Simulation summary

formula  space group  functional  result
chalcopyrite AgAlTe$_{2}$  -  a model fitted to full electron-phonon transport (PBEsol, on bands fitted to HSE06's, with spin-orbit coupling)  peak directionally averaged thermoelectric power factor for holes, predicted by a model fit to full matrix elements 10 μW/(cm K²); maximum n-type power factor (direction-averaged, from a model fitted to full matrix elements) 10 μW/(cm K²)
CdGa4Sb4S  R3m  DFT (r2SCAN)  crystal density 5.36 g/cm^3; energy above the convex hull of competing phases 8 meV per atom; cohesive energy of the solid 2.90 eV/atom
YCoGa$_{3}$Ge  I4mm, #107  linear response in r2SCAN  electron-phonon mass enhancement parameter λ 0.34
Ti$_{2}$VO$_{5}$  C2/c, #15  PBEsol+U, on the structure from r2SCAN+U, of the electrons alone, at long wavelengths  linear birefringence 0.778; refractive index n 3.443